{"compound": "Hf36MoSn18P17", "space_group": "P-3m1", "method": "DFT-r2SCAN", "net magnetic moment μ [μB/atom]": 0.00}
{"compound": "HgTl₂SiTe₄", "space_group": "I4̄2m", "method": "r2SCAN+rVV10", "net magnetic moment μ [μB/atom]": 0.00}
{"compound": "La17LuBi6O36", "space_group": "P1", "method": "r2SCANh", "net magnetic moment μ [μB/atom]": 0.00}
{"compound": "SnAlAgSe₄", "space_group": "I4̄", "method": "r2SCAN+rVV10", "net magnetic moment μ [μB/atom]": 0.00}